First-principles data

TaCo$_{6}$Ag$_{5}$ (space group No. 65) by PBEsol -> magnetic moment per atom 0.58 μB/atom
TiIr$_{2}$Ge (space group No. 225) by rSCAN -> average DOS within approximately ±0.2 eV of the Fermi level 1.557 states/eV per atom, average Fermi velocity 1.999 10⁵ m/s